First-principles data

## InGa$_2$Al$_2$PAs$_4$ (space group Cm, monoclinic)
DFT (PBE) results
mean distance from In to its 4 nearest neighbours: 2.621 Å
mean distance from Ga to its 4 nearest neighbours: 2.478 Å